Calculated properties

DFT (PBEsol) run on VCoNiSi₃ in R3m, no. 160 finished: G_Hill = 95.48 GPa, Young's modulus (Voigt–Reuss–Hill average) = 245.2 GPa, elastic stiffness coefficient c11 = 331.9 GPa, elastic stiffness coefficient c12 = 129.2 GPa
PET-OMat-S (machine-learned potential) run on Ti₂VN₃ in I4/mmm, no. 139 finished: G_Hill = 152.1 GPa, Young's modulus (Voigt–Reuss–Hill average) = 381.8 GPa, elastic stiffness coefficient c11 = 486.8 GPa, elastic stiffness coefficient c12 = 206.8 GPa, elastic stiffness coefficient c13 = 120.2 GPa, elastic stiffness coefficient c33 = 479.2 GPa
MACE-MPA-0+D3(BJ) (machine-learned potential) run on As₂SSe₂ in Cm, no. 8 finished: G_Hill = 14.06 GPa, Young's modulus (Voigt–Reuss–Hill average) = 34.86 GPa, Poisson's ratio (Voigt–Reuss–Hill average) = 0.239
PET-OMAD-S (machine-learned potential) run on Ge₃C in P3m1, no. 156 finished: G_Hill = 48.32 GPa, Young's modulus (Voigt–Reuss–Hill average) = 124.3 GPa, elastic stiffness coefficient c11 = 155.2 GPa, elastic stiffness coefficient c12 = 54.27 GPa, elastic stiffness coefficient c13 = 63.92 GPa, elastic stiffness coefficient c33 = 208.0 GPa